{"formula": "PtAl2", "sg": "Fm-3m", "case": "Ir in solid solution, rich limits set by the pure elements or spontaneous vacancies, ignoring other compounds", "xc": "PBEsol on r2SCAN geometries", "remark": "the same calculation in r2SCAN missed its lab check", "equilibrium activation energy Q for diffusion via Al vacancies in the Pt-rich limit, measured from its lowest-energy site [eV]": 2.39, "activation energy for Al-vacancy-mediated diffusion at equilibrium under Al-rich conditions, referenced to the most stable site [eV]": 7.44}
{"formula": "AuAl2", "sg": "Fm-3m", "case": "Ir in solid solution, rich limits set by the pure elements or spontaneous vacancies, ignoring other compounds", "xc": "PBEsol on r2SCAN geometries", "remark": "the same calculation in r2SCAN missed its lab check", "equilibrium activation energy Q for diffusion via Al vacancies in the Au-rich limit, measured from its lowest-energy site [eV]": 3.69, "activation energy for Al-vacancy-mediated diffusion at equilibrium under Al-rich conditions, referenced to the most stable site [eV]": 6.40}